Simulation summary

[HSE] Ga2LuN3 [Imm2], on the lattice of LuAl2N3: lowest zone-centre optic mode frequency (negative when imaginary) = 108.8 cm-1
[r²SCAN+SOC] BaZn2SiSn [I4mm]: density of states N(E) averaged over approximately EF ± 0.2 eV = 0.206 states/eV per atom
[HSE] Cd3Be2Se5 [R3m]: ρ = 5.193 g/cm^3, ⟨dNN⟩ = 2.422 Å, lattice parameter a = 4.038 Å, length of lattice vector c = 50.96 Å, mean distance d_avg of the 4 nearest atoms from the Cd site = 2.603 Å
[PET-OMAD-S (machine-learned potential)] Zn2CuAg [Pmm2]: Hill-averaged shear modulus GH = 39.78 GPa, Hill Young's modulus EH = 107.4 GPa, Voigt-Reuss-Hill Poisson ratio ν_VRH = 0.349, speed of sound (longitudinal, polycrystalline) = 4.349 km s⁻¹, polycrystalline shear wave velocity = 2.092 km s⁻¹, ΘD (elastic) = 291.9 K
[TPSS] Y3RuZn2 [P4/mmm]: density of states N(E) averaged over approximately EF ± 0.2 eV = 0.811 states/eV per atom
[r²SCAN-L] Sc2CS [R-3m], on the lattice of Sc2NS: density of states N(E) averaged over approximately EF ± 0.2 eV = 0.053 states/eV per atom
[vdW-DF2] GaCu5 [Cmmm]: cell volume per atom = 13.8 Å^3/atom
[DFT-LDA] GaMn [Cmcm]: cell volume per atom = 12.8 Å^3/atom
[GGA-PBEsol] CoYLa [Immm], +1.6% uniaxial strain along [100], other dimensions held (remark: without LO-TO splitting): highest optical phonon frequency at Γ = 185 cm-1
[HSE] In4Sr3BaN4 [I4mm]: density of states N(E) averaged over approximately EF ± 0.4 eV = 0.144 states/eV per atom, mixing energy relative to SrInN and BaInN in the P4/nmm structure = 16.09 meV per atom
[mBEEF] hexagonal MgB2, -1.5% uniaxial strain along [11-20]: density of states N(E) averaged over approximately EF ± 0.2 eV = 0.214 states/eV per atom, mean Fermi velocity ⟨vF⟩ = 8.658 10⁵ m/s, strain energy = 2.872 meV per atom, uniaxial stress (tension positive) = -6.281 GPa
[r²SCAN] ScMoSnN [P63mc]: formation energy = -0.78 eV/atom